First-principles data

Within GGA-PBEsol, the band of the wag of NH2 bonded to Hf (one mode per cell) at the reacting site after the step O-HfI3* + NH3 → O-HfI2(NH2)* + HI (earlier: HfI4 binds at O-H and loses I as HI) on α-cristobalite SiO2(101) with 4.9 single silanols per nm² (1.6 nm² cell) (remark: not checked against measurements; another conformer than in r2SCAN+rVV10; the product may have lower forms; less sure, as it couples to atoms that were held; rough, from few k-points) is found to have a sum of the two in-plane components of the infrared intensity per cell of 150 km/mol.